Computed values

Ir6MnTi in P4/mmm, No. 123 / DFT-r2SCAN / theoretical Eg 0.00 eV
MgMnSc2 in P4/mmm, No. 123 / DFT-r2SCAN / theoretical Eg 0.00 eV
Cs2F7Tc in C2/c, No. 15 / DFT-HSE06 / theoretical Eg 3.89 eV
double perovskite NiO6Sr2U / DFT-HSE06 / theoretical Eg 3.26 eV
KCm2NbO6 in C2/m, No. 12 / DFT-r2SCAN / theoretical Eg 2.81 eV
Ca2ZnWO6 in C2/m / DFT-HSE06 / theoretical Eg 4.53 eV
Bi3Cr4LaO12 in Pm, No. 6 / DFT-HSE06 / theoretical Eg 3.68 eV
Ba4CaCu3O9 in Pm-3n / DFT-HSE06 / theoretical Eg 0.00 eV